w-aluminum nitride, vanadium at the Al position, charge +2 | r2SCAN (remark: such values missed their lab check) | average initial-state N 1s core-level shift (CLS, binding-energy scale) from pristine bulk for 3 atoms in the shell 1.8 Å from the defect center, lower in value of the shell's 2 environments: 2.36 eV | initial-state N 1s core-level shift (CLS, binding-energy scale) from pristine bulk for one atom in the shell 1.8 Å from the defect center, higher in value of the shell's 2 site classes: 2.44 eV | initial-state shift in N 1s core-electron binding energy (ΔCEBE) from its perfect-crystal value, for a single atom 3.1 Å from the defect center: 1.04 eV
SiBr$_{3}$* → SiBr$_{2}$* + Br* on the Si-terminated tetragonal WSi$_{2}$(112) surface | rev-vdW-DF2 (remark: the saddle has no imaginary mode on a rigid slab; the saddle is mainly another motion than the bond's breaking) | Si-Br bond length in the transition state (breaking bond): 2.42 Å | transition-state net Bader charge of the adsorbate: -0.42 e | ZPVE correction to the forward barrier height: -0.02 eV
amorphous Ta3N5, reaction Ta-N + H2O → Ta-OH + H-N of one molecule with one Ta-N bond, at one 2.17 Å bond picked as typical, with the attacked Ta bonded to 7 N, and the leaving N to 3 Ta at angles of 98° and 100° to the bond | r²SCAN+rVV10 (remark: this method missed its lab check on reaction energies; a learned potential made the glass; other bonds change too; the search is unsure in glasses with a metal; the molecule falls apart with no barrier; the attacked bond doesn't fully break) | overall reaction energy from the free gas molecule and guest-free glass to the product (negative if downhill): -1.15 eV
thermal ALD of Ru on Ru(0001) from Ru(dmpd)2, then HI, then H2, doses: 10 Pa for 2 s then 100 Pa for 10 s then 100 Pa for 10 s, with 5 s purges, dmpd: 2,4-dimethylpentadienyl | a mean-field microkinetic model on rev-vdW-DF2 (worse than guessing on published processes) (remark: this model missed its lab check; the model has no sink for the precursor's carbon, so any that stays limits growth; by-products leave only because the model's crowding weakens their binding; self-limited growth, with solid C favoured) | net growth per cycle (GPC) of Ru at 200 °C: 0.23 atoms/nm² | net growth per cycle (GPC) of Ru at 300 °C: 0.50 atoms/nm² | net growth per cycle (GPC) of Ru at 400 °C: 0.63 atoms/nm²
TiSi$_{2}$(001) (Strukturbericht C54, clean surface), C atom (bonded to 3 F and C; C-F 1.32 to 1.41 Å, C-C 1.52 Å) of intact adsorbed hexafluoroacetylacetone (enol), coverage 0.64 per nm² | r²SCAN+rVV10 (remark: the thin slab distorts; the surface is metastable, as it has a lower form) | height above the topmost non-hydrogen atom of the adsorbate-free surface: 2.9 Å
amorphous 3:1:2 indium-gallium-zinc oxide, 11 non-hydroxyl O atoms (those within 4 Å of the defect) at interstitial H (charge +1; as a hydroxyl; nearest metals Zn at 2.3 Å, Zn at 2.5 Å, Zn at 2.5 Å, In at 2.6 Å and In at 2.7 Å) | r2SCAN (remark: not checked against measurements; a learned potential made the glass; without the cell's charged background, about 0.2 eV higher per unit of positive charge) | average defect-induced change in the initial-state O 1s binding energy of the same atoms: -0.03 eV
TiN (space group Fm-3m), in tension along [100], other stresses relaxed | RPBE (remark: not checked against measurements; in r2SCAN an instability sets in before the peak) | engineering strain at the peak of the tensile stress–strain curve: 12.5 %
isolated neutral Y–La atom pair, lowest electronic state found, spin-unrestricted | scalar-relativistic r²SCAN | net number of unpaired electrons at 1.4 Å: 4 | net number of unpaired electrons at 1.5 Å: 4 | net number of unpaired electrons at 1.6 Å: 4 | net number of unpaired electrons at 1.8 Å: 4 | net number of unpaired electrons at 2 Å: 0.00 | net number of unpaired electrons at 2.2 Å: 0.00
free-standing (001) slab of polar orthorhombic (Pca21) ZrO$_{2}$ with 6 cation layers, polar axis c, 1×2 cell, with 1 × (F⁻ added on the positive face and O replaced by F on the negative face) per 53 Å² cell | r²SCAN+rVV10 (remark: not checked against measurements) | mean d(M–O_4c) at the P⁻ surface: 2.26 Å | mean Bader charge on O atoms coordinated to 4 cations on the negatively poled surface: -1.37 e
niobium (Nb) (space group Im$\bar{3}$m), bound vacancy–nitrogen pair, vacancies in equilibrium, under 1 bar of N2, if no compound forms | r2SCAN (remark: not checked against measurements; beyond the dilute limit, so only a formal value) | log10 of the nitrogen solubility (atoms per host atom) at 100 °C: 0.9 | log10 of the nitrogen solubility (atoms per host atom) at 400 °C: -0.9 | log10 of the nitrogen solubility (atoms per host atom) at 800 °C: -1.6
monoclinic gallium oxide, Ni at the Ga position (Ni$_\text{Ga}$), in its lowest form at each charge | HSE06 (remark: not checked against measurements) | relaxation volume for q = +1, E$_{F}$ at the VBM: -5.4 Å^3 | relaxation volume in charge state +1 with the Fermi level at the conduction band minimum: 2.1 Å^3 | strain derivative of the defect formation energy, dE_f/dε, for biaxial tension in the (001) plane, q = +1, E$_{F}$ at the VBM: 95 meV/% | formation energy strain slope, uniaxial tension ∥ [100], q = +1, E$_{F}$ − E$_{VBM}$ = 0: 33 meV/%
amorphous 2:1:1 indium-gallium-zinc oxide, H atom (of a hydroxyl; nearest O at 0.986 and 1.69 Å; its O has In at 2.24 Å (which has 5 O), In at 2.29 Å (6 O), In at 2.31 Å (5 O)) at an O vacancy holding two H (charge +2; as one H on metal and a hydroxyl; the missing O was bonded to 1 In, 1 Ga and 1 Zn; nearest metals Ga at 1.8 Å, Zn at 2.1 Å, In at 2.1 Å, Ga at 3.0 Å and Zn at 3.6 Å) | r2SCAN (remark: such values missed their lab check, which had only other elements; a learned potential made the glass; includes a lasting rearrangement of the glass) | ²H quadrupolar coupling constant (C_Q): 0.223 MHz | quadrupolar asymmetry: 0.06
Ta at the Σ9 (221)[1$\bar{1}$0] symmetric tilt grain boundary in bcc Mo, substituting for Mo, 3.36 solute atoms per nm² | LAK + Landauer transport (remark: the same calculation in r2SCAN missed its lab check on pure metals' clean boundaries; may not be converged) | impurity-induced excess boundary resistance (resistance × area): -0.208 fΩ m² | RA product: 0.737 fΩ m² | mean electron reflection probability: 45.9 % | Landauer conductance per unit area: 0.6225 ×10¹⁵ S/m²
gas-phase reaction GaMe2(OMe) → GaHMe2 + HCHO | CCSD(T)//PBE0-D3(BJ) (remark: not checked against measurements) | ΔH_298K for the reaction: 156.1 kJ mol⁻¹
Ge-doped tetragonal Hf$_{0.5}$Zr$_{0.5}$O$_{2}$ (P42/nmc) with 18.8% of the cation sites substituted, stress-free, one quasi-random Hf13Zr13Ge6O64 cell | HSE06 (remark: the same calculation in r2SCAN+rVV10 missed its lab check; the tetragonal cell is distorted, and is tetragonal only on average) | average clamped static dielectric constant: 26.2 | lowest eigenvalue of the clamped static dielectric tensor: 16.9 | intermediate principal value of the clamped static dielectric tensor: 26.6 | maximum principal static dielectric constant, strain-clamped: 35.2
α-cristobalite SiO2(101) with 4.9 single silanols per nm², reaction Ga-O-H* + Hf(NMe2)4 → Ga-O-Hf(NMe2)3* + HNMe2 (next cycle's ligand exchange; following O-H* + GaMe3 → O-GaMe2* + CH4 and then O-GaMe2* + H2O → O-GaMe(OH)* + CH4 and then O-GaMe(OH)* + H2O → O-Ga(OH)2* + CH4; the grafted Ga is bonded to one O and one OH of the surface), 1.63 nm² cell | HSE06-D3(BJ)//r²SCAN+rVV10 (remark: not checked against measurements; other bonds change too) | net reaction energy including product desorption, from separated reactants to separated products: -1.31 eV | energy of reaction from isolated reactants to adsorbed products, before any product desorbs: -2.96 eV | desorption energy of the gas-phase product: 1.65 eV
SiCl$_{3}$F* → SiCl$_{3}$* + F* on the Si-terminated Mo$_{5}$Si$_{3}$(110) surface | optB88-vdW//rev-vdW-DF2 (remark: the same calculation in rev-vdW-DF2 missed its lab check) | reaction barrier measured from the adsorbed reactant: 0.87 eV | transition-state energy relative to the gas-phase reactant: 0.38 eV
the gas-phase reaction [InMe2I]2 → 2 InMe2I | a collision-limit estimate on PBE0-D3(BJ) (remark: not checked against measurements) | log10 of an upper bound on the high-pressure rate constant in s⁻¹ at 200 °C: 6.4 | log10 of an upper bound on the high-pressure rate constant in s⁻¹ at 300 °C: 8.6 | log10 of an upper bound on the high-pressure rate constant in s⁻¹ at 400 °C: 10.2
the gas-phase reaction IrH(PF3)4 → Ir(PF3)4 + H | a collision-limit estimate on ωB97M-V//PBE0-D3(BJ) with Lindemann falloff (remark: not checked against measurements) | log10(k$_{max}$ / s⁻¹) at 300 °C in 100 Pa N$_{2}$, with k$_{max}$ an upper bound on the rate constant: -14.3
anatase titanium dioxide (space group I4$_{1}$/amd), interstitial B atom (B$_\text{i}$), in the lowest form on its migration path | r2SCAN (remark: not checked against measurements) | lowest of the three principal elastic dipole components, charge +3, Fermi level pinned to the VBM (positive = lattice dilation): 9.1 eV | intermediate principal double-force moment of the defect (elastic dipole, positive = expansive), charge +3, Fermi level at the top of the valence band: 10.9 eV | maximum principal elastic dipole, charge +3, E$_{F}$ − E$_{VBM}$ = 0 (positive for expansion): 11.3 eV
Ti$_{2}$CN (space group I4$_{1}$/amd), vacancy-assisted diffusion of substitutional Ru on Ti sites, an ordered alloy | PBEsol on r²SCAN geometries (remark: not checked against measurements; activation energies built on it missed their lab check) | 3D migration barrier: 4.26 eV | peak energy of the highest impurity–vacancy exchange step, measured from the most strongly bound impurity–vacancy pair: 4.33 eV
N$_{2}$ on the Co/Si-terminated (110) surface of CoSi$_{2}$ | rev-vdW-DF2 | adsorption-induced change in zero-point energy: 0.06 eV | adsorbate net charge from Bader charge analysis: -0.22 e | work-function difference between the surface with and without the adsorbate, one adsorbate per 1.21 nm²: 0.08 eV | highest harmonic vibrational frequency of the adsorbate: 2165 cm-1
tetragonal P42/nmc ZrO$_{2}$ with Sc substituting 6.25% of the cation sites and charge-compensating vacancies on 1.56% of the O sites, clamped to the polar phase's (111) plane at -3% biaxial strain, in its own lowest orientation, one quasi-random Zr30Sc2O63 cell | LDA (remark: the same calculation in r2SCAN+rVV10 missed its lab check; the tetragonal cell is distorted, and is tetragonal only on average) | total energy relative to the ferroelectric orthorhombic (Pca2_1) film: -59.0 meV per formula unit
gas-phase reaction BMe2(StBu) → BMe2(SH) + Me2C=CH2 | transition-state theory on CCSD(T)//PBE0-D3(BJ) (remark: not checked against measurements) | log10 of the high-pressure-limit unimolecular rate constant k∞ in s⁻¹ at 200 °C: -13.0 | log10 of the high-pressure-limit unimolecular rate constant k∞ in s⁻¹ at 300 °C: -8.2 | log10 of the high-pressure-limit unimolecular rate constant k∞ in s⁻¹ at 400 °C: -4.9